DFT results

Cl at an interstitial site (Cl_i) in LiNbO3-type lithium tantalate was studied in HSE (remark: the guest may have taken a host atom's site), where its shortest Cl–O separation, defect charge +3 equals 1.59 Å and its shortest Cl–O separation, defect charge +1 equals 1.67 Å.